Within PBEsol, Hg2TeSe (P-4m2, #115) is found to have an excess enthalpy over a mechanical mixture of F-43m HgTe and F-43m HgSe of 10.75 meV/atom.

Hg4Te3Se (P-43m, #215) was studied in PBE (remark: doubtful: it includes the strain energy of another functional's geometry), where its excess enthalpy over a mechanical mixture of F-43m HgTe and F-43m HgSe equals 8.300 meV/atom.